Simulation summary

compound & space group & case & method & remark & result \\
\hline
beta-Si3N4 & P63/m & O on N's site next to Si on N's site, in its lowest form at each charge & r²SCAN & not checked against measurements & minimum eigenvalue of the elastic dipole tensor P(q = -2), electron chemical potential at the VBM (positive for a defect that expands the host) 19.3 eV; intermediate principal component of the defect elastic dipole in charge state -2, Fermi energy at the valence-band maximum, positive for a defect that expands the host 27.3 eV; largest principal elastic dipole component, q = -2, Fermi level referenced to and set at the VBM (positive sign for lattice dilation) 34.0 eV \\
ZrO$_2$ (amorphous) & - & one N2 molecule, most stable site in a single supercell, center 2.01 Å from the nearest unperturbed host atom, shortest guest–host distance d(N–Zr) = 2.41 Å & r2SCAN+rVV10 & not checked against measurements; a learned potential made the glass; for the intact gas, which may also react with the glass & binding energy of the dissolved species in the host (free gas as zero, negative if bound) 0.95 eV; solution-energy zero-point correction ΔE$_{ZPE}$ 0.09 eV \\
gas-phase reaction GeH3(OiPr) → GeH3(OH) + propene & - & - & transition-state theory on ωB97M-V//PBE0-D3(BJ) & not checked against measurements & common logarithm of the unimolecular rate coefficient in the high-pressure limit (s⁻¹), 200 °C -14.8; common logarithm of the unimolecular rate coefficient in the high-pressure limit (s⁻¹), 300 °C -9.8; common logarithm of the unimolecular rate coefficient in the high-pressure limit (s⁻¹), 400 °C -6.3 \\
the gas-phase ion-pair formation e⁻ + CFClBrI → CClBrI⁺ + F⁻ + e⁻ & - & - & ωB97M-V//ωB97X-D3(BJ) & not checked against measurements & 0 K thermochemical threshold energy 8.84 eV \\
Cu2O(100) with 5.6 bridging OH per nm² (a model of copper's native oxide), carrying the product of RuCp2 → C10H9Ru* + H* (by C-H scission, and then H2O leaves to the gas, taking the surface's OH with it) & - & reaction Ru(C5H5)(C5H4)* + H2 → RuH(C5H4)* + CpH, 1.43 nm² cell, gas at 10 Pa & transition-state theory on optB88-vdW//r2SCAN+rVV10 & not checked against measurements; the precursor's own reaction is doubtful & Arrhenius activation energy referenced to the adsorbed state at 250 °C 1.57 eV; log10[k(250 °C)/s⁻¹] for the adsorbed precursor state reacting -4.2; log10 of the rate constant of the reverse reaction in s⁻¹ at 250 °C 11.6; E$_A$ (Arrhenius) for volatile product desorption at 250 °C 1.10 eV; log10(k$_{des}$/s⁻¹) of the gaseous product at 250 °C 7.2; log10 of the reaction probability at 250 °C -20.9 \\
Ru(0001), with a quarter layer of O in hcp hollows (2×2) & - & surface O atom (bonded to Ru, and to P of the adsorbate; 0.9 Å above the adsorbate-free surface's top heavy atom) beside reacted PCl3 (split into ClP (on O and Ru) and 2 × Cl (on Ru)), coverage 0.99 per nm² & r2SCAN ΔSCF on r2SCAN+rVV10 geometries & its lab check passed, but had no case like this; other products may be lower & O 1s core-level binding energy relative to E$_F$ (calibrated against one experimental peak) 529.69 eV \\
ZnInGaO4 & R3m & Li on In's site, ordered model, charge -2, no free-carrier scattering, averaged over directions & r2SCAN + T-matrix and Boltzmann transport & this method missed its lab check on dopants that give free carriers; the defect's scattering is probably a little low; the real, disordered material conducts heat much less well; rough, as an atom is too loosely held to be harmonic & lattice thermal conductivity (LTC) with 1 × 10^17 defects/cm^3 at T = 300 K 24.8 W/mK; κ$_L$ at 300 K with 1 × 10¹⁸ defects/cm³ 24.7 W/mK; phonon thermal conductivity at 300 K and a defect density of 1 × 10¹⁹ cm⁻³ 24.0 W/mK; κ$_{ph}$ (T = 300 K, N$_{def}$ = 1 × 10²⁰ cm⁻³) 19.5 W/mK; κ$_L$ at 300 K with 1 × 10²¹ defects/cm³ 9.98 W/mK \\
Al(CH$_3$CH(CH$_2$)CH$_3$)3Cl* → Al(CH$_3$CH(CH$_2$)CH$_3$)3* + Cl* on the Al-terminated Al$_3$Ti(110) surface & - & - & rev-vdW-DF2 & this method puts whole depositions too far uphill & surface reaction energy ΔE, each adsorbate in its own cell 0.08 eV \\
one Ta atom on free-standing monolayer 1H-WSe2 with one Se vacancy in the upper face & - & at the transition state for passing through & r2SCAN+rVV10 & - & height above the mid-plane of the sheet -3.59 Å; net Bader charge of Ta 0.71 e; Hirshfeld spin population of Ta, N↑ − N↓ 3.28 μ_B; total magnetization 3 μ_B; r$_{min}$(Ta–Se) 2.59 Å; deformation energy, E$_{def}$, of the 2D sheet 0.17 eV \\
pristine molybdenum (110) substrate & - & C atom (bonded to 3 H and N; one of 2 alike) of intact adsorbed HNMe2, θ = 0.89 nm⁻² & r2SCAN ΔSCF on r2SCAN+rVV10 geometries & its lab check passed, but had no case like this & C 1s core-level binding energy relative to E$_F$ (calibrated against one experimental peak) 285.89 eV \\
a-In–Ga–Zn–O with cation ratio In:Ga:Zn = 3:1:2 & - & O atom (bonded to 1 In, 1 Ga and 2 Zn; 3.16 Å from the defect) at an O vacancy (charge +2; the missing O was bonded to 3 In and 1 Zn; nearest metals Zn at 1.9 Å, In at 1.9 Å, In at 2.6 Å, In at 2.9 Å and In at 3.0 Å) & LAK on r2SCAN geometries & such values missed their lab check; a learned potential made the glass & C_Q(¹⁷O) -3.34 MHz \\
InGaZnO$_4$:Sn (R3m) at a doping concentration of 4.9×10²⁰ cm⁻³ (4% of Ga replaced) & - & gallium and zinc occupying different crystal layers, neutral dopant superlattice, r2SCAN cell parameters of the undoped host, SOC excluded & LAK on r2SCAN geometries & not checked against measurements & penetration of the Fermi level into the conduction band of the impurity-free host with as many electrons in a uniform positive background 0.763 eV \\
O vacancy near the interface of SiO$_2$ on Si$_{0.75}$Ge$_{0.25}$(001) strained to Si & - & 0.9 Å into the Si0.75Ge0.25 from interface 1, total charge 0, reaction: Si-Si + HF → Si-F + H-Si & HSE06 & one path at one site in one model; not checked against measurements & relative energy of the transition state (zero: separated neutral site and HF gas molecule) 0.97 eV; energy of the final state with respect to the neutral site plus free HF -1.41 eV \\
AlAs & F$\bar{4}$3m, cubic & Zn_Al at the (110) APB, translated along the interface relative to the ideal geometry, total charge -1 & PBEsol on r2SCAN geometries & not checked against measurements; the reference site may not be converged & E$_{seg}$ at the site nearest the fault plane, negative for binding 0.030 eV; segregation energy at the lowest-energy site near the fault (negative = bound) -0.057 eV \\
a-In-Ga-O (cation ratio In:Ga = 3:1) & - & O vacancy (charge +1; the missing O was bonded to 4 In; nearest metals In at 2.2 Å, In at 2.3 Å, In at 2.3 Å, In at 2.4 Å and In at 3.6 Å) & r²SCAN & not checked against measurements; a learned potential made the glass; it may ionize in a larger cell; this form is never the stable one in HSE06 & square root of the second central moment of the full EPR spectrum due to In, Ga and H hyperfine interactions 130.6 mT; standard deviation σ of the entire In, Ga and H hyperfine pattern in ESR after removing the nucleus with the largest contribution 85.8 mT; PR_spin (fraction of cell, ≈180 atoms) 0.138 \\
a free-standing (0001) film of 10 cation layers cut from wurtzite (P63mc) AlN & - & 2×2 cell, with 3 × (F⁻ added on the positive face and H⁺ added on the negative face) per 33 Å² cell & r2SCAN+rVV10 & not checked against measurements & polar displacement at the film centre normalised to bulk, projected on the bulk polarisation direction 104 %; in-plane polar displacement of cations relative to anions at the film centre (magnitude) 0.000 Å; polar cation shift u$_⊥$ w.r.t. anions (film center, toward the + face) 0.613 Å \\
Σ5 (001) twist grain boundary in rock-salt ZrN & - & - & r2SCAN + Landauer transport & this method missed its lab check on pure metals' clean boundaries; may not be converged & resistance–area product (RA) 1.25 fΩ m²; mean electron reflectivity 56.9 %; G/A (Landauer) 0.4542 ×10¹⁵ S/m² \\
alpha-GeSe & Pnma, orthorhombic & Si incorporated on the Ge sublattice (SiGe), μ$_i$ = μ$_i$(pure element) for every species & r2SCAN+rVV10 with HSE06 band edges & not checked against measurements & E$_{form}$ (E$_F$ at midgap) 0.47 eV; energetically most favorable charge state, Fermi level halfway between VBM and CBM 0.00 e \\
Si adatom on Ni/Si-terminated fluorite NiSi2(331) & - & unreconstructed surface, lowest-energy termination & r²SCAN & not checked against measurements; which defect holds an off-stoichiometry is unsure; this ideal face wouldn't be stable in equilibrium & effective formation energy at 300 °C relative to the stoichiometric bulk crystal -0.04 eV \\
CH$_3$-terminated amorphous SiO$_2$ (4.1 Si-CH$_3$ nm⁻²) & - & N atom (in a molecule with no bond to the surface; bonded to C and N) of intact adsorbed 1,2,4-triazole, θ = 0.69 nm⁻² & r2SCAN+rVV10 & one small patch, and a learned potential made the glass & nitrogen–carbon bond length 1.32 Å; length of the N–N bond 1.35 Å; vertical distance above the highest heavy atom of the adsorbate-free surface -3.5 Å \\
a-In–Ga–Zn–O with cation ratio In:Ga:Zn = 2:1:3 & - & O atom (bonded to 2 In and 1 Zn; 2.36 Å from the defect) at interstitial H (charge +1; as a hydroxyl; nearest metals In at 2.3 Å, Zn at 2.5 Å, In at 2.6 Å, Zn at 3.0 Å and In at 3.1 Å) & r²SCAN & not checked against measurements; a learned potential made the glass; without the cell's charged background, about 0.2 eV higher per unit of positive charge; with the core hole its sign may differ & O 1s BE shift (initial state only) vs. mean O BE of the defect-free film -0.66 eV; initial-state contribution to the O 1s binding energy shift, referenced to the same atom with no defect present 0.02 eV \\
α-GaN & - & Ga-on-N antisite (GaN), charge -1, spin 1/2, about Cs symmetry, nucleus: N with 4 Ga at 1.91 to 1.98 Å, 3.27 Å from the atom with the most spin & PBEsol on HSE06 geometries & - & a$_{iso}$(¹⁴N) 9.62 MHz; ¹⁴N anisotropic hyperfine constant b (A∥ = a + 2b) 1.65 MHz; ¹⁴N quadrupole coupling constant e²qQ/h -0.69 MHz; spin density integrated over the atom's Voronoi cell 0.037 electrons \\
bare C54-TiSi2(001) & - & surface Ti atom (bonded to 8 Si, and to I of the adsorbate; 0.1 Å above the adsorbate-free surface's top heavy atom; one of 2 alike) beside intact adsorbed HfI4, coverage 0.64 per nm² & r2SCAN ΔSCF on r2SCAN+rVV10 geometries & its lab check passed, but had no case like this; the thin slab distorts; the surface is metastable, as it has a lower form; its calibration, in a metal, may not carry over & Ti 2p3/2 core-level binding energy relative to E$_F$ (calibrated against one experimental peak) 453.98 eV \\
dangling bond of N3≡Ga• type near the SiO$_2$ interface with both polar faces of GaN & - & 0.7 Å into the GaN from interface 1, the Ga face, (0001), of GaN against SiO2, total charge 0, reaction: Ga• + H2 → Ga-H + H & r2SCAN + harmonic transition-state theory & one path at one site in one model; the released atom ends up bonded, not free; only H's modes are counted; no tunnelling; not checked against measurements & k$_H$/k$_D$ for the reverse reaction at 125 °C 3.2; k$_H$/k$_D$ for the reverse reaction at 400 °C 2.0 \\
aqueous [GeF3(OH)2]⁻ & - & trigonal bipyramidal, singlet & ωB97M-V/SMD//B3LYP-D4 with no outer waters & - & highest occupied orbital eigenvalue ε$_H$ -11.486 eV; ε$_{LUMO}$ (orbital may be diffuse) 0.697 eV; ΔG$_{solv}$ (implicit solvent) -253.1 kJ/mol; dipole moment (origin at the center of mass) 4.01 D \\
HfZrO4 & Pc & Ga on Hf's site next to N on O's site, polar orthorhombic phase, Hf and Zr in alternate (001) planes, charge +2, at a 4-fold site of O, C1 symmetry, local vibrational mode: the only one & r²SCAN & its lab check passed, but had no case like this & harmonic wavenumber 945 cm-1; harmonic frequency ω with nitrogen-15 substituted for the defect's nitrogen-14 atom 926 cm-1; ω$_{harm}$ (¹⁶O→¹⁸O, one O at 1.43 Å from defect N) 932 cm-1 \\
TiO$_2$ in the rutile structure with Be on 1 of the Ti sites and H on 2 of the interstitial sites in 8 formula units & - & most stable of the configurations tested, unstressed P1 structure, axes as in ideal rutile with a ≤ b & PBEsol & the same calculation in r2SCAN+rVV10 missed its lab check; the rutile cell is partly reconstructed; the cell is polar, so this may be a frozen ferroelectric's response; undoped rutile TiO2 comes out much too soft & a-axis soft-mode frequency 151 cm-1; soft-mode frequency along the b axis 86 cm-1; ω$_{soft}$ (E ∥ c) 165 cm-1; soft-mode fraction of the ionic dielectric tensor component ε$_{ion}$,aa 0.11; soft-mode fraction of the ionic dielectric constant along b 0.24; soft-mode fraction of the ionic dielectric tensor component ε$_{ion}$,cc 0.20 \\
NbCl$_2$(ads) on NbSi$_2$(10$\bar{1}$2) with Si termination & - & - & RPBE//rev-vdW-DF2 & the same calculation in rev-vdW-DF2 missed its lab check; the surface itself rearranges & reaction energy of formation from solid niobium, gaseous HCl and gaseous H$_2$ -2.26 eV \\
scission of chemisorbed RuO$_3$(OH) into adsorbed RuO$_3$ and adsorbed OH on CsCl-type RuSi(110) with Ru/Si termination & - & - & rev-vdW-DF2 & this method missed its lab check; the surface itself rearranges; only an estimate, as no saddle converged; a reactant or product has no intact minimum & transition-state energy relative to the adsorbed reactant 0.66 eV \\
bare TiN(100) surface & - & inhibitor layer of thiophene (bound by thiophene → C4H3S* + ½ H2), 1.78 nm² surface unit cell, packing density 0.6 molecules/nm² & r2SCAN+rVV10 & its electronic state is in doubt; this layer may not form & work function 3.08 eV \\
single Cu impurity atom in densified SiO$_2$ glass & - & charge state +1, averaged over cells & HSE06 on r2SCAN geometries & not checked against measurements; the glass is a bond-switching model & E$_m$ for migration 10 Å away from the lowest-energy site 0.57 eV \\
[InF$_3$(H$_2$O)$_4$] dissolved in water & - & pentagonal bipyramid, spin multiplicity 1 & B3LYP-D4/C-PCM with no outer waters & - & minimum bond length r$_{min}$(In–F) 2.045 Å; maximum In–F bond length 2.112 Å; length of the shortest In–OH₂ bond 2.357 Å; longest In–water bond distance 2.393 Å \\